formula	space group	case	functional	remark	result
Mg2Cd4TeSSe4	C2/m	-2.25% biaxial strain in the (001) plane, other dimensions held	LAK	-	computed E_gap 0.32 eV
Co₂FeSn₃	#65	-	r2SCAN	not the ground state; doubtful: it relaxed to a cell whose proportions differ from the given one's by over 8%	electronic density of states near the Fermi level (within about 0.2 eV) 0.504 states/eV per atom; DOS spin polarization near EF 10.21 %; largest atomic spin magnetic moment 2.730 μ_B
Tl2PdHgI6	C2/m	-	mBEEF	-	electron effective mass m* 1.14 m0
La₂Cu	#140	-	PBEsol	-	in-plane ρλ product 13.42 10⁻¹⁶ Ω m²; Voigt-Reuss-Hill Poisson ratio ν_VRH 0.437; longitudinal wave velocity of the polycrystalline aggregate 2.547 km s⁻¹; polycrystalline shear wave velocity 0.853 km s⁻¹; θD from the mean sound velocity 96.87 K
InAl₅P₆	#146	on the lattice of InGa5P6	HSE06	-	computed lowest direct band-gap energy E_dir 2.961 eV
ordered BaS₀.₈Se₀.₂	#12	-	PBEsol	-	bulk modulus 45 GPa
BaSr₂SnC	#123	-	r2SCAN	-	ρλ along the c-axis 9.444 10⁻¹⁶ Ω m²
WRu₂Cu	#225	-	revTPSS	-	electronic density of states near the Fermi level (within about 0.2 eV) 1.083 states/eV per atom; Fermi-surface average of vF 3.083 10⁵ m/s
Mo₃S₄Se₂	#8	-	HSE06	doubtful: it includes the strain energy of another functional's geometry	E_f -0.63 eV atom⁻¹
B₄PAsSb₂	#25	at 6 GPa	HSE06	-	lowest zone-centre optic mode frequency (negative when imaginary) 115.6 cm⁻¹
BaSr₃Ca₂S₆	#8	-	r2SCAN	-	E_f -2.45 eV atom⁻¹
Mg6GaSn	Amm2	-	HSE06	-	computed E_gap 0.00 eV
Rb₃Al₂GaBi₃H₃	#146	+1% uniaxial strain along [1-100]	HSE06	-	lowest zone-centre optic mode frequency (negative when imaginary) 45.53 cm⁻¹
YLuV₂O₈	#82	-	r2SCAN	without LO-TO splitting	highest Γ-point phonon frequency 845 cm⁻¹
Fe₂Co	#139	at 4 GPa	HSE06	-	computed E_gap 0.00 eV
Zr₂CuGe	#123	on the lattice of Ti2CuGe	HSE06	-	computed E_gap 0.00 eV